{"compound": "Br2 I2 Ti1", "space_group": "Cmmm", "method": "rev-vdW-DF2", "remark": "doubtful: the gap is so narrow that the bands may be inverted", "harmonic mean of the directional hole effective masses [m_e]": 1.207}